rhombohedral calcium copper selenide (CaCu₃Se₃) in #148 was studied in DFT-r2SCAN, where its magnetic moment equals 0.00 μB/atom.

aragonite-type SrCO₃ was studied in DFT-r2SCAN, where its magnetic moment equals 0.00 μB/atom.

Within DFT-r2SCAN, the (001) surface of tetragonal La₃Zn₂ intermetallic in #139 (remark: on (001), C next to La, H to La and Zn) is found to have a CH₄ dissociated-state energy with the fragments next to each other (r2SCAN meta-GGA) of -0.42 eV.

Within DFT-r2SCAN, the C14 HfAl₂(0001) surface (remark: on the Hf side of (0001), next to Hf) is found to have a DFT-r2SCAN reaction barrier for CH₄ dissociation from the adsorbed molecular precursor of 0.85 eV, an E_a(CH₄(g) dissociative adsorption, r2SCAN) of 0.534 eV, a CH₄ dissociated-state energy with the fragments next to each other (r2SCAN meta-GGA) of -0.45 eV and a CH₄ dissociation TS energy (r2SCAN) of 0.53 eV.

tetragonal cerium cobalt silicide (CeCo₉Si₄) in #140 was studied in DFT-r2SCAN, where its D_calc equals 7.60 g/cc, its signed distance to the hull of all other phases (positive above) equals -5 meV atom⁻¹, its E_coh equals 5.05 eV/atom and its DOS at E_F equals 0.42 per eV per atom.

trigonal lithium europium silver phosphide (LiEuAg₂P₂) in #164 was studied in DFT-r2SCAN, where its degree of elongation of the equilibrium particle shape equals 1, its equilibrium crystal shape (ECS) flatness equals 1.44, its relative area of the most exposed facet family in the Wulff construction equals 48 %, its ⟨γ⟩_Wulff equals 0.70 J/m2, its formation energy of a 5 nm nanoparticle equals -0.551 eV/atom and its Wadell sphericity of the Wulff polyhedron equals 0.87.

La3Se4 in I-43d was studied in r2SCAN+rVV10, where its degree of elongation of the equilibrium particle shape equals 1, its equilibrium crystal shape (ECS) flatness equals 1, its ⟨γ⟩_Wulff equals 0.81 J/m2, its formation energy of a 5 nm nanoparticle equals -2.162 eV/atom and its Wadell sphericity of the Wulff polyhedron equals 0.97.

Within r2SCAN+rVV10, orthorhombic strontium tin antimonide (SrSn₃Sb₄) in #62 is found to have a magnetic moment of 0.00 μB/atom.

The (221) surface of orthorhombic thorium tantalum boride (ThTaB₄) in #65 was studied in r2SCAN+rVV10, where its surface energy γ equals 2.66 J/m2.

monoclinic K₂GeSe₄ in #14 was studied in r2SCAN+rVV10, where its atomic volume equals 29.7 A^3/atom.

triclinic lithium vanadium oxide (LiV₄O₁₀) in #1 was studied in r2SCAN+U, where its D_calc equals 2.93 g/cc and its signed distance to the hull of all other phases (positive above) equals 50 meV atom⁻¹.

triclinic GeSiTe₃ in #1 was studied in DFT-HSE06, where its computed direct band gap equals 1.77 eV and its computed band gap in the presence of spin-orbit coupling equals 1.57 eV.